| formula | system | theory | remark | E$_{ads}$ of the molecule (negative = bound) [eV] |
|---|---|---|---|---|
| a-SiO$_2$ slab with 4.1 surface OH per nm² | tricarbonyl(trimethylenemethane)ruthenium adsorbed on a full inhibitor layer of (dimethylamino)trimethylsilane (bound by SiMe3(NMe2) + H* → SiC3H9* + C2H7N; 2.8 per nm²), less one molecule per cell,, 1.45 nm² cell | ωB97M-V//r2SCAN+rVV10 | not checked against measurements; one patch of a glass that a learned potential made; the slab has a lower form | -0.72 |
| bare W(110) slab | tricarbonyl(trimethylenemethane)ruthenium adsorbed on a full inhibitor layer of acetylacetone (enol) (bound by Hacac → C5H7O2* + ½ H2; 2.7 per nm²), less one molecule per cell,, 1.48 nm² cell | optB88-vdW//r2SCAN+rVV10 | not checked against measurements | -4.03 |
| bare (100) face of TiN | (1-ethyl-1,4-cyclohexadiene)(ethylbenzene)ruthenium adsorbed on a full inhibitor layer of trimethoxy(propyl)silane (bound by Si(nPr)(OMe)3 → SiC5H13O2* + CH3O*; 1.7 per nm²), less one molecule per cell,, 1.78 nm² cell | rev-vdW-DF2//r2SCAN+rVV10 | not checked against measurements | -0.94 |
| bare Mo(110) slab | (1-ethyl-1,4-cyclohexadiene)(ethylbenzene)ruthenium adsorbed, 1.12 nm² cell | optB88-vdW//r2SCAN+rVV10 | not checked against measurements; crowded by its periodic images; the adsorbed molecule has a nearly broken bond | -4.03 |